First-principles data

SnSi2O6 in C222, on the lattice of TiSi2O6 by DFT-PBE => nearest-neighbor distance averaged over all atoms 1.652 Å, average distance from the Sn site to its 4 nearest neighbors 1.935 Å
monoclinic Cs₂Sn₂Cl₃Br₃ in Cm, on the lattice of Cs2Ge2Cl3Br3 by DFT (LDA) => nearest-neighbor distance averaged over all atoms 2.831 Å, average distance from the Sn site to its 6 nearest neighbors 2.644 Å
monoclinic CoPt₂NiSi₄ in Pm, -3% uniaxial strain along [001], other dimensions held by DFT-PBEsol => nearest-neighbor distance averaged over all atoms 2.281 Å, smallest first-neighbour distance of cobalt 2.232 Å, d_max from Co to its first coordination shell 2.396 Å
anatase titanium(IV) oxide in I4₁/amd, on the lattice of IrO2 by DFT-PBEsol => nearest-neighbor distance averaged over all atoms 1.979 Å, average distance from the Ti site to its 6 nearest neighbors 1.982 Å
rhombohedral Mn₂CoAgSb₂ in R3m, -3% uniaxial strain along [11-20], other dimensions held by DFT-PBE => nearest-neighbor distance averaged over all atoms 2.513 Å, smallest first-neighbour distance of silver 2.674 Å, d_max from Ag to its first coordination shell 2.845 Å
HfZr4O10 in I4/m, +1.5% biaxial strain in the (001) plane, other dimensions held by DFT-PBEsol => nearest-neighbor distance averaged over all atoms 2.205 Å, smallest first-neighbour distance of oxygen 2.200 Å, d_max from O to its first coordination shell 2.218 Å
MgAlSe2I in P2/m, +5.4% shear strain between [001] and [010] by DFT-PBEsol => nearest-neighbor distance averaged over all atoms 2.559 Å, smallest first-neighbour distance of aluminum 2.420 Å, d_max from Al to its first coordination shell 2.530 Å
HfSnS2Se2 in P2/m, +1% biaxial strain in the (100) plane, other dimensions held by PBE+D3(BJ) => nearest-neighbor distance averaged over all atoms 2.621 Å, smallest first-neighbour distance of hafnium 2.554 Å, d_max from Hf to its first coordination shell 2.731 Å
trigonal ZrSiC₂ in P3m1, on the lattice of TaSiC2 by DFT-PBEsol => nearest-neighbor distance averaged over all atoms 1.940 Å, average distance from the Zr site to its 4 nearest neighbors 2.088 Å
rhombohedral Zn₂Ga₂C₃ in R3m, on the lattice of Zn2Sn2C3 by DFT-PBEsol => nearest-neighbor distance averaged over all atoms 2.109 Å, average distance from the Ga site to its 4 nearest neighbors 2.186 Å
HfZrTiSe6, sheet, +2.4% biaxial strain in its plane by DFT-PBE => nearest-neighbor distance averaged over all atoms 2.645 Å, z_max − z_min of the atomic positions 3.139 Å, smallest first-neighbour distance of hafnium 2.679 Å, d_max from Hf to its first coordination shell 2.717 Å
trigonal TiSi₃C₄ in P3m1, on the lattice of ZrSi3C4 by DFT-PBEsol => nearest-neighbor distance averaged over all atoms 1.943 Å, average distance from the Ti site to its 4 nearest neighbors 2.040 Å